{"compound": "clean GaN(10-10), strained by +3.0% in its plane", "system": "reaction Ga(CH3)3(g) → Ga(CH3)2* + CH3* (dissociative adsorption; Ga(CH3)2 goes to the N atom and CH3 to the Ga atom) at two bonded surface atoms (bare Ga and bare N), 1.40 nm² cell", "method": "r2SCAN+rVV10", "formed Ga-N bond length in the final state (FS) [Å]": 1.92, "formed C-Ga bond length in the final state (FS) [Å]": 1.97}